- BCN (space group Pm): DFT-HSE06 calculated band-gap energy 1.01 eV
- Cu3PaSe4 (space group P-43m): DFT-HSE06 calculated band-gap energy 1.30 eV